First-principles data

compound  case  method  remark  result
amorphous In-Ga oxide (In:Ga = 3:1)  In atom (with a share of the trapped electrons; neighbours O at 2.10, 2.12, 2.21, 2.30 and 2.40 Å; nearest metal In at 2.80 Å; 2.69 Å from the defect) at interstitial H (charge -1; as a hydroxyl; nearest metals In at 2.7 Å, In at 2.7 Å, In at 2.7 Å, In at 2.8 Å and In at 2.9 Å)  HSE06 on r2SCAN geometries  such values missed their lab check, which had only other elements; a learned potential made the glass; it may ionize in a larger cell; metals trap two of the electrons, and in HSE06 such forms are almost never as stable as charge +1; the sign means little, as η is near 1  quadrupole coupling C_Q of ¹¹⁵In 249 MHz; field-gradient asymmetry η 0.93
amorphous ternary oxide containing indium and gallium in a mole ratio of 2 to 1  O atom (bonded to 3 In and 1 Ga at 1.83 to 2.60 Å) (the lower in coupling of 2 such), melt-quench model no. 2, without defects  r2SCAN with semicore states  such values missed their lab check; a learned potential made the glass  quadrupole coupling C_Q of ¹⁷O -3.94 MHz
gas-phase dissociative electron attachment e⁻ + PtCp(OH) → Pt(OH)⁻ + Cp  -  PBE0-D3(BJ)//ωB97X-D3(BJ)  not checked against measurements  thermochemical threshold energy at 0 K 1.64 eV
gas-phase reaction BiCl2(OiPr) → BiCl2 + OiPr  -  PBE0-D3(BJ)  -  Bi-O distance to the leaving ligand in the reactant 2.021 Å; total Wiberg-Mayer bond order to the leaving ligand 0.81; relaxed force constant of the bond that breaks 307 N/m; Bader charge on the leaving ligand in the reactant -0.55 e; electronic dissociation energy to unrelaxed fragments 287 kJ/mol
amorphous-phase InGaZnO4  O atom (of a hydroxyl; neighbours Zn at 2.00 Å (which has 4 O), In at 2.17 Å (5 O); H at 0.970 Å; 0.97 Å from the defect) at interstitial H (charge +1; as a hydroxyl; nearest metals Zn at 2.4 Å, Ga at 2.5 Å, In at 2.8 Å, In at 2.9 Å and Zn at 2.9 Å), 1 eV line broadening, absolute energy scale set by the measured peak of ZnO  r2SCAN with a full core hole  such values missed their lab check; a learned potential made the glass; includes a lasting rearrangement of the glass  onset of the O K-edge absorption (where the cross-section reaches 0.25 Mb) 533.11 eV; centroid of the O K-edge absorption (over 528 to 548 eV) 539.31 eV; peak energy of the O K-edge absorption (1st of 2 peaks) 536.5 eV; peak energy of the O K-edge absorption (2nd of 2 peaks) 547.2 eV
gaseous SnCl2(OEt)  name: dichloro(ethoxo)tin  ωB97X-D3(BJ)  -  zero-point energy 1.978 eV
In 6-atom cluster on dimerized Si(100)-(2×1) carrying a single H on every dimer atom  putative global minimum, unreacted with the surface  rev-vdW-DF2  the same calculation in r2SCAN+rVV10 missed its lab check; a larger cell may hold a lower, longer shape; rests on an intact structure that is metastable against reacting with the surface  binding energy per atom against isolated adatoms (positive if bound) 0.60 eV; energy to detach one atom as an isolated adatom 1.41 eV; binding energy per atom against free atoms (positive if bound) 1.70 eV; energy to split into adsorbed clusters of 4 and 2 atoms 1.50 eV; energy to split into adsorbed clusters of 3 and 3 atoms 1.65 eV
Si3H8(ads) → SiH3SiHSiH3(ads) + H(ads) on NiSi(010) (Ni/Si termination, b < a < c)  -  harmonic transition-state theory on rev-vdW-DF2  this method missed its lab check on barriers; an adsorbate has partly split; further bonds break past the saddle  log10 of the forward rate constant in s⁻¹ (200 °C) 11.5; log10 of the forward rate constant in s⁻¹ (300 °C) 11.7; log10 of the forward rate constant in s⁻¹ (400 °C) 12.0